HSE06 ΔSCF run on a-Al2O3/a-InGaZnO4 stack, O atom (bonded to 1 H at 0.96 Å, 1 Zn at 2.20 Å and 1 In at 2.21 Å; bonded to the added H; 4.7 Å into the amorphous InGaZnO4 from the interface) at a Ga vacancy with added 2 H (charge -1; 2.3 Å into the amorphous InGaZnO4 from the interface) in a stack (remark: atoms' shifts narrowly missed their lab check; one small model of the interface; includes a wider rearrangement of the stack; an unsure alignment; the passivant doesn't stay bonded at the defect) finished: O 1s core-level shift with respect to the mean binding energy in the interior of a-InGaZnO4 without the defect = 1.34 eV
r²SCAN+rVV10 run on a shorted capacitor of tetragonal (P4mm) BaTiO3 (001) on SrO-ended SrRuO3(001) and under Au(001), 17 cation planes thick, ending in TiO2, cubic perovskite SrRuO3 and fcc Au strained to fit the film, abrupt single-domain model, polarized away from the top interface (remark: not checked against measurements; a band edge is near the Fermi level in r2SCAN+rVV10, so carriers may spill into the film) finished: polarisation along the film normal at mid-thickness as a proportion of its bulk value = 97 %
r²SCAN ΔSCF on r²SCAN+rVV10 geometries run on AlN(0001) with 75% F coverage relative to the top-layer Al sites, Cl atom (bonded to Al) of intact adsorbed AlCl3, coverage 1.00 × 10¹⁴ cm⁻² (remark: its lab check passed, but had no case like this; the slab has an unscreened polarization field; partly dissociated, with a bond stretched by over 18%; the slab's own field lowers the top's lines by roughly 0.55 eV against the substrate's; at best metastable, as a reacted form is lower; a bond of the surface opens) finished: binding energy Eb of the chlorine 2p3/2 level with respect to the vacuum level of the surface without adsorbates (calibrated to one measured line) = 205.23 eV
LAK on r²SCAN geometries run on amorphous 5:1:6 indium-gallium-zinc oxide, O atom (bonded to 3 In at 2.09 to 2.13 Å), quenched structure 6, no defects (remark: such values missed their lab check; a learned potential made the glass) finished: ¹⁷O C_Q = 3.77 MHz
r²SCAN+rVV10 run on β-Si3N4(0001) with 6.0 NH2 and 6.0 NH per nm², etch step (*N)2(*NH)Si(OH) + H2O(g) + H2O(g) → (*N)(*NH)Si(OH)2 + *NH + H2O(g) (H2O breaking the Si-N back bond (to *N), with a second H2O as the proton's relay), 1.50 nm² cell (remark: not checked against measurements; a better way to the gas may need less) finished: energy required to desorb the volatile reaction product = 0.35 eV
ωB97X-D3(BJ) run on product complex of the gas-phase reaction Ru(EtCp)(dmpd) + Si(NH2)4 → Ru(dmpd)(NH2) + Si(NH2)3(cyclo[C(CH2CH3)CHCHCHCH]), singlet; second reactant: a molecular model of an amino group; surface modeled: silicon nitride; dmpd: 2,4-dimethylpentadienyl finished: entropy with respect to the infinitely separated reactants (298 K, 1 bar) = -211.2 J/(mol K), Ru–N bond length for the shorter additional bond between the two reactants = 2.19 Å, Ru–N Mayer bond order (shorter extra bond linking the reactants) = 0.39, Ru–N bond length for the longer additional bond between the two reactants = 2.21 Å, MBO(Ru–N) for the longer additional inter-reactant bond = 0.36, net charge of the first reactant fragment from Hirshfeld population analysis = -0.13 e
transition-state theory on RPBE//r²SCAN+rVV10 run on amorphous SiO2 with 4.1 OH groups per square nanometer, reaction O-H* + O-Sb(NMe2)2* → (O)2Sb(NMe2)* + HNMe2 (later ligand exchange; following O-H* + Sb(NMe2)3 → O-Sb(NMe2)2* + HNMe2; the grafted Sb is bonded to one O of the surface), 1.45 nm² surface cell (remark: r2SCAN+rVV10 missed its lab check on barriers; may be largely strain; one patch of a glass that a learned potential made) finished: base-10 logarithm of the barrier-crossing rate constant in s⁻¹ at 100 °C = 7.9, base-10 logarithm of the barrier-crossing rate constant in s⁻¹ at 200 °C = 8.8, base-10 logarithm of the barrier-crossing rate constant in s⁻¹ at 300 °C = 9.4, base-10 logarithm of the barrier-crossing rate constant in s⁻¹ at 400 °C = 9.9
DD-r²SCAN run on monoclinic HfO2 (P21/c), vacancy of O next to a vacancy of O, on the O site with 4 Hf neighbours at a mean 2.20 Å and the O site with 3 Hf neighbours at a mean 2.08 Å, net spin 1 μB at charge +1 and 0 μB at charge 0 (remark: the host also self-traps holes; such values missed their lab check) finished: 0 K emission peak width (FWHM) for capture of a VBM hole by the 0 charge state = 0.44 eV
ωB97M-V/SMD//B3LYP-D4 run on second transition state in the aqueous cleavage of the Si-O bond of Si(CH2NH2)(OH)2-OSiH3 (a cluster model of a low-k film or a silane's monolayer) by H3PO4, 3 further explicit waters, etchant at 1 mol/L, associative path; at this point: Si-O breaks and H transfer finished: Wiberg bond index of the Si–O bond to the leaving group = 0.38, charge of the central Si in Knizia's intrinsic atomic orbital scheme = 1.78 e, IAO atomic charge on the departing O atom = -0.89 e
r²SCAN+rVV10 run on silicon-rich hydrogenated amorphous silicon nitride (SiN:H) with 13% H (modelled as Si52N56H16), reaction Si-Si + NH3 → Si-NH2 + H-Si of one molecule with one Si-Si bond, at one 2.36 Å bond picked as typical, with the attacked Si bonded to 1 H, 2 N and 1 Si, and the leaving Si to 3 N and 1 Si at angles of 104°, 107° and 116° to the bond, in the product (remark: the glass is a bond-switching model) finished: Si(attacked)–Si(leaving) distance = 3.39 Å, separation between the Si under attack and the incoming molecule's N = 1.68 Å, separation between the incoming molecule's N and the transferred H = 2.44 Å, Si(leaving)–H(transferred) distance = 1.45 Å
DFT (r2SCAN) run on Ge vacancy defect near the (001) Ge/SiO2 interface, Δz = 4.9 Å into Ge from interface 1, site with coordination 4 (all Ge) (remark: one site in one model; not converged with the cell's size; the same calculation in HSE06 missed its lab check) finished: thermodynamic charge-state transition energy (-1/-2) from the top of the germanium valence band = 0.08 eV
transition-state theory on r²SCAN+rVV10 with PBEsol's prefactor run on isolated Co adatom at the A-type step (square microfacet) of Rh(111) (remark: this method missed its lab check on barriers; the slab's magnetism may be an artefact) finished: rate constant k(25 °C) per path for hops along the step's lower edge = 1500 s⁻¹, rate constant k(100 °C) per path for hops along the step's lower edge = 130000 s⁻¹, rate constant k(250 °C) per path for hops along the step's lower edge = 2.1e+07 s⁻¹, rate constant k(400 °C) per path for hops along the step's lower edge = 3.4e+08 s⁻¹
HSE06 ΔSCF on r²SCAN geometries run on rutile TiO2 (P42/mnm), F on O's site next to Mg on Ti's site, charge -1, atom: Mg with 1 F at 2.01 Å and 5 O at 2.02 to 2.04 Å, part of the defect (remark: such values missed their lab check, which had only other elements; the frozen core may make Mg's shifts 10 to 20% too large) finished: ΔEB(Mg 2p) relative to Mg_Ti (q = -2) = 0.21 eV
DFT (PBEsol) run on clean Si(111)-(2×2) adatom surface, band of the Si-H stretch of SiH bonded to three Si (one mode per cell) at the reacting site after the step AsH3(g) → AsH2* + H* (at an adatom and the nearest rest atom (bare Si and bare Si)), cell area 1.5 nm² (remark: not checked against measurements; the product may have lower forms; rough, from few k-points) finished: per-cell infrared absorption intensity summed over x and y in the surface plane = 1.1 km/mol
DFT (PBEsol) run on AlNi (Pm-3m), randomly distributed substitutional Pt on Ni sites, Ni-site fraction 12%, overall site fraction 6.1/100 finished: root-mean-square displacement of atoms from their ideal lattice positions = 0.06 Å, largest principal strain against the perfect crystal at equal volume, in any cell, uncertain by up to 2 points = 0.2 %
DFT (r2SCAN) run on cubic BN, (H_i–H_i) defect complex, charge 0, C3v symmetry, local vibrational mode: the 2nd highest of 3, mainly a stretch of B-H finished: change in harmonic vibrational wavenumber upon substituting deuterium for both hydrogen atoms in the defect = -875.9 1/cm, H/D wavenumber ratio in the harmonic approximation on deuteration of both of the defect's hydrogen atoms = 1.366, harmonic frequency shift Δω for ¹⁰B relative to ¹¹B at a boron site 1.09 Å away from the defect's hydrogen = 10.4 1/cm
r²SCAN ΔSCF on r²SCAN+rVV10 geometries run on NH-terminated TiN(111) (1 ML of NH on the sites of the next N layer), F atom (in F5W; bonded to W) of the adsorbed product of the step N-H* + WF6 → N-WF5* + HF, coverage 1.08 × 10¹⁴ cm⁻² (remark: not checked against measurements; an idealized termination; the product may have lower forms) finished: F 1s BE shift, initial-state part (adsorbate-free surface WF added, reference: F bonded to W in gas-phase WF6) = -5.01 eV
PBEsol on HSE06 geometries run on GaP, (V_P–Mg_Ga) defect complex, charge -3, spin 1/2, about Cs symmetry, nucleus: P with 3 Ga at 2.33 to 2.34 Å and 1 Mg at 2.59 Å, 4.28 Å from the atom with the most spin, mean of 2 alike (remark: the isotropic part lacks core polarization; in a test radical the isotropic part was over 25% off the all-electron value) finished: A_iso(³¹P) = 29.1 MHz, ³¹P anisotropic hyperfine coupling constant b (A∥ = a + 2b) = 3.63 MHz
HSE06 on r²SCAN geometries run on non-crystalline In-Ga oxide of metal composition In:Ga = 1:1, Ga atom (bonded to 5 O; to 6 O without the defect; 3.99 Å from the defect) at an O vacancy holding one H (charge -1; as H on metal; the missing O was bonded to 4 In; nearest metals In at 2.0 Å, In at 2.1 Å, In at 2.3 Å, In at 2.4 Å and In at 3.8 Å) (remark: such values missed their lab check; a learned potential made the glass; it may ionize in a larger cell; metals trap two of the electrons, and in HSE06 such forms are almost never as stable as charge +1) finished: nuclear quadrupole coupling constant C_Q of ⁷¹Ga = 29.8 MHz
r²SCAN ΔSCF on r²SCAN+rVV10 geometries run on clean GaN(10-10), Zr atom (bonded to 4 Cl, and to 2 N of the surface) of intact adsorbed ZrCl4, coverage 1.01 × 10¹⁴ cm⁻² (remark: its lab check passed, but had no case like this; its calibration, in a metal, may not carry over; less sure, as electrons probably drifted into a level that the hole pulls down; less sure for a transition metal in a compound) finished: binding energy Eb of the zirconium 3d5/2 level with respect to the vacuum level of the surface without adsorbates (calibrated to one measured line) = 187.17 eV
r²SCAN with HSE06 band edges run on zinc-blende ZnS, Sc_Zn defect, each chemical potential set to the energy per atom of the pure element (remark: not checked against measurements) finished: ΔHf (EF = E_VBM + Eg/2) = -1.83 eV, preferred defect charge q with the electron chemical potential at mid-gap = 1 e
r²SCAN with semicore states run on amorphous Ga-Zn oxide (Ga:Zn = 5:1), O atom (bonded to 2 Ga and 2 Zn at 1.87 to 2.22 Å), defect-free, quenched sample 5 (remark: such values missed their lab check; a learned potential made the glass; the sign means little, as η is near 1) finished: ¹⁷O C_Q = -3.34 MHz
DFT (PBEsol) run on Ni (Fm-3m), in tension along [211], other stresses relaxed (remark: past the first instability in PBEsol) finished: energy relative to the unstrained structure at 10% tensile strain = 75.4 meV per atom, energy relative to the unstrained structure at 12.5% tensile strain = 109.7 meV per atom, energy relative to the unstrained structure at 15% tensile strain = 146.9 meV per atom, energy relative to the unstrained structure at 17.5% tensile strain = 185.5 meV per atom, energy relative to the unstrained structure at 20% tensile strain = 224.4 meV per atom, energy relative to the unstrained structure at 22.5% tensile strain = 262.3 meV per atom
DFT (r2SCAN) run on amorphous Ga-Zn oxide (Ga:Zn = 2:1), O atom (neighbours Ga at 1.93 Å (which has 4 O), Ga at 1.97 Å (5 O), Ga at 1.99 Å (3 O), Zn at 2.07 Å (4 O); 3.2 Å from the defect) at an O vacancy holding one H (charge 0; as H on metal; the missing O was bonded to 3 Ga; nearest metals Ga at 1.7 Å, Ga at 2.0 Å, Ga at 2.0 Å, Zn at 3.5 Å and Ga at 3.5 Å) (remark: not checked against measurements; a learned potential made the glass; this form is never the stable one in HSE06) finished: Fermi contact coupling A_iso of ¹⁷O = -58.0 MHz, ¹⁷O HFC tensor principal value of least magnitude = -51.0 MHz, principal ¹⁷O HFCC (middle in magnitude) = -51.1 MHz, largest-magnitude principal value of the ¹⁷O hyperfine tensor = -71.8 MHz